First-principles data

According to GGA-PBEsol, tetragonal Zr3GeO8 (space group No. 121) (+2.4% (001) biaxial strain) has an out-of-plane strain normal to (001) of -1.521 %.
According to GGA-PBEsol, BaSrNbTiO6 (space group P4mm) (+2.4% biaxial strain in the (001) plane) has an out-of-plane strain normal to (001) of -1.262 %.
According to GGA-PBE, defect chalcopyrite cadmium selenogallate (-1% (001) biaxial strain) has an out-of-plane strain normal to (001) of 1.078 %.
According to GGA-PBE, tetragonal ordered Si2.5Ge1.5C (space group No. 119) (+3% (001) biaxial strain) has an out-of-plane strain normal to (001) of -2.084 %.
According to GGA-PBE, tetragonal cesium lithium lanthanum chloride (space group No. 123) (-1% (001) biaxial strain) has an out-of-plane strain normal to (001) of 0.471 %.
At the GGA-PBE level, tetragonal Ga2AlAs2Sb (space group No. 119) (-0.5% (001) biaxial strain) shows an out-of-plane strain normal to (001) of 0.458 %.
At the PBE+D3(BJ) level, GeS2 (space group P42/nmc) (-4.5% biaxial strain in the (001) plane) shows an out-of-plane strain normal to (001) of 3.838 %.
At the GGA-PBE level, WTiO4 (space group I-4m2) (-1% biaxial strain in the (001) plane) shows an out-of-plane strain normal to (001) of 0.483 %.
At the GGA-PBEsol level, tetragonal SnSi2CGe2 (space group No. 119) (-1.6% (001) biaxial strain) shows an out-of-plane strain normal to (001) of 1.736 %.
According to DFT-LDA, C11b niobium disilicide (-0.5% (001) biaxial strain) has an out-of-plane strain normal to (001) of 0.253 %.
At the GGA-PBEsol level, K2NiF4 (space group I4/mmm) (-1.2% biaxial strain in the (001) plane) shows an out-of-plane strain normal to (001) of 0.733 %.
At the rev-vdW-DF2 level, tetragonal ordered FeSe0.5Te0.5 (space group No. 99) (-2.4% (001) biaxial strain) shows an out-of-plane strain normal to (001) of 2.514 %.